Mn in an interstitial position in AlSb (space group F-43m) (each chemical potential set to the energy per atom of the pure element) was studied in HSE (remark: a lower state may be missing; a hybrid suits this metal reservoir poorly; not checked against measurements), where its formation energy for EF in the middle of the band gap equals 1.29 eV, its most stable charge state with the Fermi level at midgap equals 1 e, its E_f(q = +2, EF = E_VBM) equals -0.41 eV and its E_f(q = +1, EF = E_VBM) equals 0.41 eV.